First-principles data

compound, case, method, remark, initial-state chemical shift of the O 1s binding energy from its mean in the defect-free film [eV], defect-induced initial-state shift in the O 1s binding energy of the same atom [eV]
low-density amorphous InGaZnO4 (5.24 g/cm³), "O atom (bonded to 1 In, 1 Ga and 1 Zn; 3.68 Å from the defect) at interstitial H (charge -1; as a hydroxyl; nearest metals Zn at 2.5 Å, In at 2.7 Å, Zn at 2.7 Å, Ga at 3.0 Å and Zn at 3.2 Å)", DFT (r2SCAN), "not checked against measurements; a learned potential made the glass; metals trap two of the electrons, and in HSE06 such forms are almost never as stable as charge +1; includes a lasting rearrangement of the glass; without the cell's charged background, about 0.2 eV higher per unit of positive charge; with the core hole its sign may differ", -0.56, 0.01